1. CCCHCCHCC* → CCHCCHCC* + C* on Ru(10-15): RPBE//rev-vdW-DF2 (remark: the barrier may be too low, as DFT didn't follow the whole path) activation energy (Ea) relative to the adsorbed reactant state 1.38 eV
2. loss of one F atom from adsorbed SiCl3F to the surface, forming SiCl3* and F*, on Si-terminated MoSi2(112) in the tetragonal phase: rev-vdW-DF2 (remark: this method missed its lab check) activation energy (Ea) relative to the adsorbed reactant state 1.06 eV, TS energy vs. gas-phase reactant 0.68 eV
3. elementary step CF3CO* → CF3* + CO* on Rh(111) at an N precoverage of 4.0 nm⁻², surface cell area 1.01 nm²: rev-vdW-DF2 (remark: this method missed its lab check on clean surfaces' barriers) activation energy (Ea) relative to the adsorbed reactant state 1.51 eV, reverse reaction barrier with respect to separately adsorbed products 2.30 eV, change in apparent activation energy relative to the clean surface, both measured from the gas phase 0.36 eV
4. elementary step cyclo[C(CHCH3)CHCH(O)CHCHCH]* → cyclo[C(CHCH2)CHCH(O)CHCHCH]* + H* on the Mo(111) surface: rev-vdW-DF2 (remark: this method missed its lab check) activation energy (Ea) relative to the adsorbed reactant state 0.35 eV
5. reaction Ir(Me-amd)(CO)* → Ir(CO)* + Me-amd* on Ir(111), Me-amd: N,N'-dimethylacetamidinate: rev-vdW-DF2 (remark: this method missed its lab check) activation energy (Ea) relative to the adsorbed reactant state 0.23 eV
6. reaction cyclo[CH(SiH)CHCHCHCH]* → cyclo[CH(Si)CHCHCHCH]* + H* on Si-terminated TiSi(210) (axes b < c < a): r2SCAN+rVV10//rev-vdW-DF2 (remark: the same calculation in rev-vdW-DF2 missed its lab check) activation energy (Ea) relative to the adsorbed reactant state 0.63 eV
7. transfer of the CH3C(O)CHC(CH2)O ligand from adsorbed Ni(CH3C(O)CHC(CH2)O) to the Ni(111) surface, giving Ni* and CH3C(O)CHC(CH2)O*: rev-vdW-DF2 (remark: this method missed its lab check) activation energy (Ea) relative to the adsorbed reactant state 0.85 eV